r2SCAN+rVV10//rev-vdW-DF2 predicts that SiF3CH3(ads) → SiF2CH3(ads) + F(ads) on Si-terminated PtSi(011) (axes b < a < c) (remark: not checked against measurements) has a Δ_rE for separately adsorbed species of -1.17 eV.

optB88-vdW//rev-vdW-DF2 gives the reaction CH3NH2* → CH3NH* + H* on Ni(111) (remark: not checked against measurements) a Δ_rE for separately adsorbed species of 0.09 eV.